Simulation summary

r²SCAN gives HfO$_2$ (polar orthorhombic Pca2₁) doped with Ba on 6.25% of the cation sublattice and charge-balanced by vacancies on 3.12% of O sites ((111) film, 0% biaxial strain, Hf$_{30}$Ba$_2$O$_{62}$ SQS cell, single domain, axis 1 = long axis, axis 3 ∥ P (fluorite reference)) (remark: not checked against measurements) a stiffness matrix element C44 of 90 GPa, a stiffness matrix element C55 of 76 GPa and a stiffness matrix element C66 of 106 GPa. r²SCAN+rVV10 gives cation-codoped polar orthorhombic ZrO$_2$ containing La (3.12% of cation sites) and V (3.12% of cation sites) (no applied stress, random alloy modelled by one Zr$_{30}$LaVO$_{64}$ SQS, single-domain, axis convention: 1 the longest axis, 3 parallel to P on the fluorite-referenced branch) (remark: not checked against measurements) a stiffness matrix element C44 of 79 GPa, a stiffness matrix element C55 of 71 GPa and a stiffness matrix element C66 of 106 GPa. LDA predicts that cation-codoped polar orthorhombic Hf$_{0.5}$Zr$_{0.5}$O$_2$ containing Mg (6.25% of cation sites) and Nb (12.5% of cation sites) (no applied stress, random alloy modelled by one Hf$_{13}$Zr$_{13}$Nb$_4$Mg$_2$O$_{64}$ SQS, single-domain, axis convention: 1 the longest axis, 3 parallel to P on the fluorite-referenced branch) (remark: not checked against measurements) has a stiffness matrix element C44 of 84 GPa, a stiffness matrix element C55 of 88 GPa and a stiffness matrix element C66 of 126 GPa. r²SCAN predicts that polar o-HfO$_2$ with 6.25% of the cations replaced by Sn ((001) film, 0% biaxial strain, Hf$_{30}$Sn$_2$O$_{64}$ SQS cell, single domain, axis 1 = long axis, axis 3 ∥ P (fluorite reference)) (remark: not checked against measurements) has a stiffness matrix element C44 of 96 GPa, a stiffness matrix element C55 of 84 GPa and a stiffness matrix element C66 of 132 GPa. LDA predicts that Hf$_{0.5}$Zr$_{0.5}$O$_2$ (polar orthorhombic Pca2₁) doped with K on 6.25% of the cation sublattice and charge-balanced by vacancies on 4.69% of O sites (no applied stress, random alloy modelled by one Hf$_{15}$Zr$_{15}$K$_2$O$_{61}$ SQS, single-domain, axis convention: 1 the longest axis, 3 parallel to P on the fluorite-referenced branch) (remark: not checked against measurements; a more distorted form of the stress-free polar phase is lower) has a stiffness matrix element C44 of 79 GPa, a stiffness matrix element C55 of 82 GPa and a stiffness matrix element C66 of 106 GPa. r²SCAN+rVV10 predicts that Al- and H-doped o-ZrO$_2$ (Pca2₁), Al on 3.12% of cation sites and H on 1.56% of anion sites (no applied stress, random alloy modelled by one Zr$_{31}$AlO$_{63}$H SQS, single-domain, axis convention: 1 the longest axis, 3 parallel to P on the fluorite-referenced branch) (remark: not checked against measurements) has a stiffness matrix element C44 of 87 GPa, a stiffness matrix element C55 of 84 GPa and a stiffness matrix element C66 of 121 GPa. r²SCAN gives polar o-Hf$_{0.25}$Zr$_{0.75}$O$_2$ with 6.25% of the cations replaced by Ti (no applied stress, random alloy modelled by one Zr$_{23}$Hf$_7$Ti$_2$O$_{64}$ SQS, single-domain, axis convention: 1 the longest axis, 3 parallel to P on the fluorite-referenced branch) (remark: not checked against measurements) a stiffness matrix element C44 of 83 GPa, a stiffness matrix element C55 of 70 GPa and a stiffness matrix element C66 of 116 GPa.